Compound; Space group; Theory; V/N [Å³/atom]
orthorhombic niobium vanadium silicide Nb2V3Si3; Ibam; r2SCAN; 14.2
Sr7Cr2H2O9; Immm; r2SCAN+U+rVV10; 14.0